First-principles data

When Sr3InCrO6 (space group R-3c, No. 167) is calculated with r²SCAN+U, the Néel temperature TN is 6.5 K, the mean-field ordering temperature is 19 K, the θCW is -21 K, the energy width of the spin-wave spectrum is 3.3 meV, the maximum magnon propagation speed is 2.7 km s⁻¹ and the spin-wave velocity along the slowest direction is 0.52 km s⁻¹.

When Ag2PdIrF8 (space group P-1, No. 2) is calculated with r2SCAN meta-GGA, the Néel temperature TN is 3.6 K, the mean-field ordering temperature is 6.0 K, the θCW is -0.43 K, the energy width of the spin-wave spectrum is 4.5 meV, the maximum magnon propagation speed is 1.8 km s⁻¹ and the spin-wave velocity along the slowest direction is 0.40 km s⁻¹.

We ran r²SCAN+U on Mg2MnSbO6 (space group P21/m) and found that its Néel temperature TN is 22 K, its mean-field ordering temperature is 41 K, its θCW is 24 K, its energy width of the spin-wave spectrum is 9.0 meV, its maximum magnon propagation speed is 1.4 km s⁻¹ and its spin-wave velocity along the slowest direction is 0.32 km s⁻¹.

We ran r2SCAN meta-GGA on CsAcMnSe3 (space group Cmcm, No. 63) and found that its Néel temperature TN is 32 K, its mean-field ordering temperature is 112 K, its θCW is -145 K, its energy width of the spin-wave spectrum is 13 meV, its maximum magnon propagation speed is 9.1 km s⁻¹ and its spin-wave velocity along the slowest direction is 0.21 km s⁻¹.